Compound & Space group & System & Functional & Remark & Result \\
\hline
gaseous Fe(CO)4(SMe2) & - & name: tetracarbonyl(dimethyl sulfide)iron & binary-encounter-Bethe (BEB) theory on G0W0 levels//ωB97X-D3(BJ) & not checked against measurements & electron-impact TICS at 50 eV 23.1 Å²; electron-impact TICS at 70 eV 25.4 Å²; electron-impact TICS at 100 eV 25.8 Å²; electron-impact TICS at 200 eV 21.8 Å²; electron-impact TICS at 500 eV 13.6 Å²; electron-impact TICS at 1000 eV 8.45 Å² \\
monoclinic hafnia & P2_1/c, #14 & defect pair of a La dopant on a Hf site and a Lu dopant on a Hf site, charge -1, spin 1/2, about C1 symmetry, nucleus: Lu with 7 O at 2.13 to 2.47 Å, part of the defect, 2.14 Å from the atom with the most spin & PBEsol on HSE06 geometries & this charge is never the stable one & spin density integrated over the atom's Voronoi cell 0.009 electrons \\
NbN (niobium nitride) & P-6m2, #187 & migration of the Mn interstitial & DFT-r2SCAN & - & net atomic charge of Mn from Bader analysis, lowest-energy state 0.02 e; μ(Mn) in the lowest-energy state 0 μ_B; relaxation volume Ω_rel of the lowest-energy state 15.3 Å^3; closest Mn-N contact in the lowest-energy structure 1.75 angstrom \\
a bilayer of α-In2Se3-type Al2Se3 (fourfold side down) in AbBcA BaAcB stacking & - & sites lettered from the bottom, anions in capitals & rev-vdW-DF2 & not checked against measurements; rough, as the gap is nearly or fully closed & potential step (top vacuum minus bottom vacuum) -3306.1 mV; interlayer shear mode of rigid layers 13.6 cm⁻¹; rigid-layer compressional mode frequency 26.3 cm⁻¹ \\
α-cristobalite SiO2 (101) with silanol number αOH = 4.9 nm⁻² (single silanols) & - & C atom (in C7H11NZr; bonded to 3 H and N; one of 2 alike) of the adsorbed product of the step O-Zr(C5H5)(NMe2)2* + H → O-Zr(C5H5)(NMe2)* + HNMe2 (earlier: ZrCp(NMe2)3 binds at O-H and loses NMe2 as HNMe2), adsorbed at an areal density of 0.61/nm² & HSE06 ΔSCF on r2SCAN+rVV10 geometries & not checked against measurements; the product may have lower forms & C 1s CLS w.r.t. C coordinated to 3 H and 1 N in the free CpZr(NMe2)3 molecule -0.37 eV \\
c-indium(III) oxide & - & defect pair of a Ge dopant on an In site and a Mg dopant on an In site, Q = 0 e, one In site with CN = 6, d(In–O) = 2.18 Å, the other with CN = 6, d(In–O) = 2.13–2.23 Å & DFT-r2SCAN & such values missed their lab check & ΔEB(O 1s) w.r.t. perfect bulk (initial-state approx., 1 atom, 1.3 Å from defect center) -0.12 eV; ΔEB(O 1s) w.r.t. perfect bulk (initial-state approx., 1 atom, 1.4 Å from defect center) -0.15 eV; ΔEB(O 1s) w.r.t. perfect bulk (initial-state approx., 1 atom, 2.5 Å from defect center) 0.21 eV; mean O 1s BE shift vs. defect-free bulk in the initial-state approximation (2 atoms 2.7 Å from the defect centre, lower-valued of 2 groups at this distance) -0.37 eV; initial-state chemical shift of the oxygen 1s binding energy, referenced to the perfect lattice, for the atom with the higher value of 2 distinct kinds lying 2.7 Å from the centre of the defect 0.22 eV; ΔEB(O 1s) w.r.t. perfect bulk (initial-state approx., 1 atom, 3.1 Å from defect center) -0.37 eV \\
the aqueous cleavage of the Si-N bond of Si(NH2)3-NH2 (a cluster model of silicon nitride) by H3PO4 & - & 4 further explicit waters, etchant at 1 mol/L, an alternative to the lowest path found, associative path & PBE0-D3(BJ)/SMD//B3LYP-D4 & this method missed its lab check; rough, as a constrained structure stands in for a saddle; ωB97M-V's Si-N barriers are far below those from measured etch rates & Gibbs energy of activation at 25 °C taken as the largest increase from the reactants or any preceding minimum 52.6 kJ/mol \\
amorphous GaZnO_x (Ga/Zn = 1/5) & - & Zn atom (bonded to 4 O; 3.96 Å from the defect) at an O vacancy holding two H (charge 0; as two H on metals; the missing O was bonded to 4 Zn; nearest metals Zn at 1.6 Å, Zn at 2.1 Å, Zn at 2.1 Å, Zn at 2.7 Å and Zn at 3.5 Å) & LAK on r2SCAN geometries & such values missed their lab check; a learned potential made the glass; includes a lasting rearrangement of the glass & C_Q(⁶⁷Zn) 24.2 MHz \\
HfSiO4 (hafnium silicate) & I4_1/amd, #141 & defect pair of a B dopant on a Si site and a N dopant on an O site, charge +3, spin 1/2, about C1 symmetry, nucleus: B with 4 O at 1.41 to 1.62 Å, part of the defect, 2.82 Å from the atom with the most spin & r2SCAN on HSE06 geometries & - & ¹¹B quadrupolar coupling constant CQ -2.01 MHz; spin density integrated over the atom's Voronoi cell 0.000 electrons \\
amorphous In-Ga oxide (In:Ga = 1:2) & - & Ga atom (neighbours O at 1.83, 1.83 and 1.91 Å; nearest metal Ga at 2.68 Å; 4.28 Å from the defect) with the most spin in its sphere at an O vacancy holding one H (charge 0; as H on metal; the missing O was bonded to 4 Ga; nearest metals Ga at 1.7 Å, Ga at 2.0 Å, Ga at 2.1 Å, Ga at 2.1 Å and Ga at 3.3 Å) & LAK on r2SCAN geometries & not checked against measurements; a learned potential made the glass; the isotropic part lacks core polarization; this form is never the stable one in HSE06 & ⁶⁹Ga isotropic hyperfine coupling constant 1579 MHz; principal ⁶⁹Ga hyperfine coupling constant of smallest magnitude 1504 MHz; ⁶⁹Ga hyperfine principal value (intermediate in magnitude) 1509 MHz; largest-magnitude principal component of the gallium-69 hyperfine interaction 1723 MHz \\
gaseous TeMeBr & - & name: bromo(methyl)tellurium & binary-encounter-Bethe (BEB) theory on G0W0 levels//ωB97X-D3(BJ) & this method missed its lab check & maximum of the total ionization cross section σ_ion(E) for electron collisions 13.4 Å² \\
amorphous InZnO_x (In/Zn = 1/3) & - & Zn atom (bonded to 5 O; 2.69 Å from the defect) at interstitial H (charge -1; as H on metal; nearest metals Zn at 1.6 Å, In at 1.9 Å, Zn at 2.7 Å, Zn at 3.0 Å and Zn at 3.1 Å) & DFT-r2SCAN & not checked against measurements; a learned potential made the glass; usually not the lowest form at this charge; without the cell's charged background, about 0.2 eV higher per unit of positive charge; with the core hole its sign may differ & ΔEB(Zn 1s, initial state) with respect to the pristine-film Zn average -0.23 eV; initial-state ΔBE(Zn 1s) vs. the same atom without the defect -0.27 eV \\
Al3Sc (scandium trialuminide) & Pm-3m, #221 & Re diffusing by the vacancy mechanism, at an Al lattice site with a paired Al vacancy, rich limits bounded by the pure elements or by spontaneously forming vacancies, no competing compounds included & optB86b-vdW on r2SCAN geometries & the same calculation in r2SCAN missed its lab check; diffusion in real samples may be far faster & activation energy for diffusion including vacancy formation in the aluminum-rich limit 3.70 eV; activation energy for diffusion including vacancy formation in the scandium-rich limit 3.06 eV \\
amorphous mixed oxide of indium, gallium and zinc in the atomic proportions 3:2:1 & - & O atom (of a hydroxyl; neighbours Zn at 1.97 Å (which has 5 O), Zn at 2.16 Å (4 O), In at 2.22 Å (6 O); H at 0.984 Å; 0.98 Å from the defect) at interstitial H (charge +1; as a hydroxyl; nearest metals Zn at 2.4 Å, In at 2.5 Å, Zn at 2.5 Å, Ga at 2.6 Å and Zn at 2.7 Å) & DFT-r2SCAN & such values missed their lab check; a learned potential made the glass & ¹⁷O quadrupolar coupling constant C_Q -4.92 MHz; quadrupolar asymmetry 0.76 \\
β-ZrF4(100) with one added ZrF4 unit & - & reaction Zr(NMe2)4* → Zr(NMe2)4(g) at the added Zr atom (originally bonded to 6 F), 1.54 nm² surface cell & RPBE//r2SCAN+rVV10 & not checked against measurements; a state may be metastable & etch product desorption energy -0.52 eV \\
ZnO (zinc oxide) & - & defect pair of an Ag dopant on a Zn site and a N dopant on an O site, charge +3, spin 1/2, about Cs symmetry, nucleus: O with 3 Zn at 1.93 to 2.02 Å and 1 Ag at 2.00 Å, 3.11 Å from the atom with the most spin, mean of 2 alike & r2SCAN on HSE06 geometries & in a test radical the isotropic part was over 25% off the all-electron value & ¹⁷O hyperfine coupling (Axx + Ayy + Azz)/3 -0.14 MHz; electron–nuclear dipolar coupling constant T for ¹⁷O (A∥ = A_iso + 2T) 3.48 MHz \\
O vacancy near the interface of SiO2 on Si3N4 (model 2) & - & within a-SiO2, 0.6 Å beyond interface 1, first shell of 2 Si & DFT-HSE06 & one site in one model & integrated spin density in charge state +1 1 μ_B; d_min(Si–Si) across the vacancy, q = +1 3.49 angstrom; largest Hirshfeld atomic magnetic moment, on Si, in charge state +1 0.63 μ_B \\
missing W atom near the interface between an amorphous HfO2 overlayer and monolayer WS2 & - & z = 3.1 Å into the ML WS2 from interface 2, site with 6 S nearest neighbours & HISS & one site in one model; the carrier is trapped on other atoms nearby; the same calculation in HSE06 missed its lab check & defect effective U parameter centered on charge state -1 0.62 eV; defect effective U parameter centered on charge state -2 0.62 eV \\
amorphous InZnO_x (In/Zn = 1/5) & - & Zn atom (bonded to 4 O; 2.92 Å from the defect) at interstitial H (charge +1; as a hydroxyl; nearest metals Zn at 2.3 Å, Zn at 2.3 Å, Zn at 2.6 Å, Zn at 2.6 Å and Zn at 2.7 Å) & HSE06 on r2SCAN geometries & such values missed their lab check; a learned potential made the glass & C_Q(⁶⁷Zn) 34.7 MHz \\
gallium aluminum arsenide (Ga7AlAs8) & F-43m, #216 & W interstitial defect, chemically ordered alloy & r2SCAN with HSE06 band edges & a lower state may be missing; such peaks were too low in GaN & peak emission energy Eem for hole capture at charge 0 (if radiative) 0.68 eV \\
bare (100)-oriented silicon surface with asymmetric dimers in a primitive (2×2) pattern & - & surface Si atom (bonded to 3 Si, and to I of the adsorbate; 0.4 Å below the adsorbate-free surface's top heavy atom; one of 3 alike) beside intact adsorbed TiI4, adsorbed at an areal density of 0.85/nm² & PBEsol ΔSCF on r2SCAN+rVV10 geometries & its lab check passed, but had no case like this; at best metastable, as a reacted form is lower; less sure, as electrons probably drifted into a level that the hole pulls down & Si 2p3/2 core ionization energy (relative to the vacuum level of the surface with no adsorbate, calibrated using one experimental peak) 104.88 eV; ΔBE(Si 2p3/2) vs. the substrate peak 0.54 eV \\
HfS2-supported PtSSe layer (S-Pt-Se bottom to top) under the AbC AcB → AbC BaC sliding transition & - & site order bottom to top, uppercase = anion, coherently strained layers & rev-vdW-DF2 & not checked against measurements & lattice parameter a 3.622 angstrom; change in the electrostatic potential step (top vacuum minus bottom vacuum) -134.3 mV; switchable P_2D (half the absolute change in vertical dipole per area) 0.595 pC/m \\
O vacancy near where SiO2 meets the (1-100) face of 4H-SiC & - & within a-SiO2, 5.5 Å beyond interface 1, first shell of 2 Si & DFT-HSE06 & one site in one model; a metastable level; this method missed its lab check & E(+2/+1) − EV in terms of the 4H-SiC valence band edge 0.84 eV; EC − E(+2/+1) for 4H-SiC 2.29 eV; Et − Ev (+2/+1), a-SiO2 3.14 eV; (+2/+1) charge transition level below the CBM of amorphous SiO2 4.33 eV; E(+1/0) − EV in terms of the 4H-SiC valence band edge 0.24 eV; EC − E(+1/0) for 4H-SiC 2.89 eV \\
scission by aqueous HF2⁻ of the Sn–N bond in a SnF3-NHSn(OH)3 cluster modeling the oxidized surface of tin nitride & - & with 3 extra explicit water molecules and 1 M etchant, route where the new group first attaches to the metal & PBE0-D3(BJ)/SMD//B3LYP-D4 & this method missed its lab check; includes the metal's uptake of water; the metal may hold too few waters; forms with a further bridge, which can be much lower, were left out & Gibbs free energy of the product complex relative to the separated reactants at 25 °C -226.8 kJ/mol \\
As2Se3 (arsenic selenide) & C2/m, #12 & Be dopant on an As site, Wyckoff letter i, multiplicity 4, bonded to 6 Se, mean bond length 2.68 Å & DFT-HSE06 & this method missed its lab check & highest stable charge state 1 e; lowest value of q among the stable charge states -1 e \\
CH3CH2I(ads) → CH2CH2I(ads) + H(ads) on MeCp-covered Rh(111) (1.9 MeCp/nm²) & - & surface cell area 1.57 nm² & optB88-vdW//rev-vdW-DF2 & the same calculation in rev-vdW-DF2 missed its lab check on clean surfaces' barriers; only an estimate, as no saddle converged; a reactant or product has no intact minimum; the clean surface's cell may differ in width; further bonds break past the saddle & ETS(covered) − ETS(clean), both relative to the gas phase 0.99 eV \\
reaction Mo(CH2CHCH2)Cp(CO)2* → Mo(CH2CHCH2)Cp(CO)* + CO* on Mo(321) precovered with 1.8 (Cp) per nm² & - & surface cell area 1.67 nm² & harmonic transition-state theory on rev-vdW-DF2 & this method missed its lab check on clean surfaces' barriers; may be too fast, as any rise to the separated fragments isn't counted & log10 of the reactive sticking probability at 300 °C, assuming no blocking by the layer 0.0 \\
zinc-blende GaP & F-43m & interstitial As, charge -1, no free-carrier scattering, 1e20 defects/cm³ & PBEsol (partly with r2SCAN force constants) + T-matrix and Boltzmann transport & the same calculation in r2SCAN missed its lab check on dopants that give free carriers; the defect's scattering is probably a little low; from a small supercell, whose images affect the defect strongly & κL reduction at 300 K 78 %; additional thermal resistivity at 300 K 38 m K/kW \\
β-silicon nitride & - & defect pair of a C dopant on a Si site and a Ti dopant on a Si site, N↑ − N↓ equivalent to 1 μB at q = -1 and 0 μB at q = -2, higher-lying local minimum at q = -2 & DFT-HSE06 & it has rearranged away from the named sites; a lower electronic state was found; the carrier changes its orbital on the way; one vibration describes it poorly; from an extrapolated curve; such barriers missed their lab check, and real ones can be far lower & classical electron-capture energy barrier from the crossing of the configuration-coordinate curves, initial charge -1 0.03 eV; classical barrier to hole trapping by the defect in charge state -2, from configuration-coordinate curves 2.31 eV \\
Os (osmium) & P6_3/mmc, #194 & Ag diffusing by the vacancy mechanism, substituting for Os, as a complex with a vacant Os site & optB86b-vdW on r2SCAN geometries & the same calculation in r2SCAN missed its lab check on differences between solutes & activation energy of diffusion with equilibrium vacancies 5.83 eV; activation energy for diffusion with a frozen-in vacancy concentration 2.53 eV \\
GaN (gallium nitride) & - & defect pair of a P dopant on a N site and a native N interstitial, charge 0, spin 1/2, about Cs symmetry, nucleus: Ga with 4 N at 1.90 to 1.94 Å and 1 P at 2.67 Å, 2.67 Å from the atom with the most spin, mean of 2 alike & DD-PBE0 on HSE06 geometries & - & e²qQ/h for ⁶⁹Ga 34.4 MHz; spin density integrated over the atom's Voronoi cell 0.011 electrons \\
reaction Mo((CH3)3CN)2(N(CH3)2)2* → Mo(CH3C(CH2)(CH3)N)((CH3)3CN)(N(CH3)2)2* + H* on Si-terminated Mo3Si(110) & - & - & harmonic transition-state theory on RPBE//rev-vdW-DF2 & the reactant is unbound in this method, so this means little & log₁₀ of the forward rate constant kf (s⁻¹) at 200 °C -0.7; log₁₀ of the forward rate constant kf (s⁻¹) at 300 °C 1.8; log₁₀ of the forward rate constant kf (s⁻¹) at 400 °C 3.5 \\